monoclinic Zn₃Ga₂AlIn₃O₁₂ (Cm, monoclinic) was studied in PBEsol (remark: doubtful: it includes the strain energy of another functional's geometry), where its formation energy referenced to the R3m phases of InGaZnO₄ and InAlZnO₄ equals -2.262 meV/atom.